Computed values

1. Ca-Au-Zn compound Ca2Au3Zn6 in P31m, V_Ca^0 defect, supercell of 33 atoms: r²SCAN mean outward shift of the defect site's first shell of neighbours -0.023 Å, largest shift of a host atom 0.138 Å
2. Mn-Pd compound MnPd5 in Amm2, Mn_Pd^0 defect (site 3 of 3), supercell of 36 atoms: GGA-PBEsol mean outward shift of the defect site's first shell of neighbours -0.015 Å, largest shift of a host atom 0.081 Å
3. ordered W0.875Mo0.125 in Im-3m, V_Mo^0 defect, supercell of 32 atoms: r²SCAN mean outward shift of the defect site's first shell of neighbours -0.023 Å, largest shift of a host atom 0.028 Å
4. scandium copper boride ScCuB in Cmcm, V_B^0 defect, supercell of 30 atoms: r²SCAN mean outward shift of the defect site's first shell of neighbours 0.206 Å, largest shift of a host atom 0.207 Å